rhombohedral RbAuF6 (R-3, #148), biaxially strained by +0.5% in the (0001) plane; SevenNet-0 (machine-learned potential); average volume per atom: 17.9 Å^3/atom
rhombohedral carbon disulphide (CS2) (R-3m, #166); rVV10; elastic stiffness c44: 1.33 GPa
MgAgZn2Se4 (P1); HSE06 hybrid DFT (remark: doubtful: it includes the strain energy of another functional's geometry); ΔEf: -0.70 eV atom⁻¹
rhombohedral Al5NPAs3 (R3m, #160); HSE12s; calculated minimum vertical band gap: 0.576 eV
monoclinic BiSbSTe2 (Cm, #8); DFT (PBEsol); average DOS within approximately ±0.2 eV of the Fermi level: 0.124 states/eV per atom
monoclinic AgSnGe2Te4 (P2/m, #10), uniaxial strain ∥ [010]: +1.5%; DFT-LDA; average DOS within approximately ±0.2 eV of the Fermi level: 0.467 states/eV per atom
orthorhombic CH4N2Se (P21212, #18); optB88-vdW; CBM effective mass: 1.29 m_e
orthorhombic Ba3Ga2Ge2 (Immm, #71), constrained to the Ba3Al2Ge2 lattice; HSE06 hybrid DFT; calculated bandgap: 0.00 eV
tetragonal AgHg2GaTe4 (I-42m, #121), biaxially strained by -1.5% in the (001) plane; r2SCAN meta-GGA; a: 6.365 Å; lattice constant c: 12.92 Å; density ρ: 6.910 g/cm³; mean nearest-neighbour distance: 2.707 Å; shortest Ag–X distance (X in the first shell): 2.778 Å; distance from Ag to its farthest first-shell neighbor: 2.778 Å
BaSr3Mg4Bi4S2 (Amm2); DFT (PBEsol); calculated bandgap: 0.00 eV
tetragonal Sr2Pd3CuBi4 (P-4m2, #115); DFT (PBEsol); average volume per atom: 24.7 Å^3/atom
TiRu6Si5 (Cmmm), -1% uniaxial strain along [010]; r2SCAN meta-GGA; calculated bandgap: 0.00 eV
trigonal In2NBi (P3m1, #156); DFT-LDA (remark: doubtful: it includes the strain energy of another functional's geometry); ΔEf: -0.03 eV atom⁻¹
tetragonal Li3CrO8 (I-42m, #121); DFT (PBEsol) (remark: doubtful); hole effective mass (harmonic mean over directions): 2.513 m_e
Pd2NiIn (P4/mmm); HSE06 hybrid DFT; ΔEf: -0.47 eV atom⁻¹
monoclinic vanadium tribromide (VBr3) (C2/m, #12), FM state; r2SCAN+D3(BJ); average volume per atom: 27.1 Å^3/atom
monoclinic C6FI2N3O6 (C2, #5); HSE06+D3; calculated bandgap: 3.14 eV
rhombohedral Sc4Pd3 (R-3m, #166); DFT (PBEsol); elastic stiffness c33: 136.4 GPa; elastic stiffness c44: 42.80 GPa; VRH Poisson's ratio: 0.343; polycrystalline longitudinal sound velocity: 4.859 km/s; polycrystalline transverse sound velocity: 2.377 km/s; Debye temperature (elastic): 296.8 K
monoclinic CoSn (C2/m, #12); HSE06 hybrid DFT; average DOS within approximately ±0.2 eV of the Fermi level: 0.340 states/eV per atom
trigonal Ba3La6CoIr2 (P-31m, #162); r2SCAN meta-GGA; average DOS within approximately ±0.4 eV of the Fermi level: 1.011 states/eV per atom
orthorhombic NdNiAl2 (Cmcm, #63), uniaxial strain ∥ [001]: -2%; PET-OMat-S (machine-learned potential); average volume per atom: 19.0 Å^3/atom
orthorhombic MnGaNO (Pca21, #29), constrained to the ZnGaNO lattice; DFT (PBEsol) (remark: doubtful: the gap is so narrow that the bands may be crossed or inverted); calculated bandgap: 0.06 eV
hexagonal Gd3YCd12 (P-6m2, #187); DFT (PBEsol); density ρ: 8.722 g/cm³; mean nearest-neighbour distance: 3.068 Å; a: 6.551 Å; lattice constant c: 9.782 Å; Y-site bond length averaged over the 12 nearest neighbours: 3.201 Å
orthorhombic chlorine azide (N3Cl) (Cmc21, #36), at 2 GPa; rev-vdW-DF2 (remark: doubtful); hole effective mass (harmonic mean over directions): 5.556 m_e
orthorhombic SnI3Br (Pmn21, #31); rev-vdW-DF2; average volume per atom: 43.5 Å^3/atom
orthorhombic Al8N2P4SbAs (Amm2, #38), uniaxial strain ∥ [001]: -0.75%; r2SCAN meta-GGA; distance from P to its farthest first-shell neighbor: 2.370 Å; ⟨ε⊥⟩: 0.252 %
hexagonal ordered W0.75Mo0.25S2 (P-6m2, #187); r2SCAN+D3(BJ) (remark: doubtful: it includes the strain energy of another functional's geometry); ΔEf: -1.02 eV atom⁻¹
monoclinic Sr5N2Se2 (C2/m, #12), +3% biaxial strain in (001), no Poisson relaxation; r2SCAN meta-GGA; hole effective mass (harmonic mean over directions): 1.735 m_e; strain energy per atom: 17.20 meV atom⁻¹; mean biaxial stress (tension positive): 3.329 GPa
tetragonal TaCu2Al (P4/mmm, #123); PET-OMat-S (machine-learned potential); lowest zone-center optical phonon frequency (negative if imaginary): 132.2 cm-1
rhombohedral Ti3VCrN5 (R3m, #160), biaxially strained by -1% in the (0001) plane; DFT (PBEsol); calculated bandgap: 0.00 eV
monoclinic Li2N2C2SO (Pm, #6); r2SCAN+D3(BJ); CBM effective mass: 1.61 m_e
Ca6In2O (Fm-3m); HSE06 hybrid DFT; ΔEf: -0.89 eV atom⁻¹